Calculated properties

Crystal  Symmetry  Theory  Formation energy [eV/atom]
Nb₂TiN  P4/nmm  PET-OMat-S (machine-learned potential)  -0.78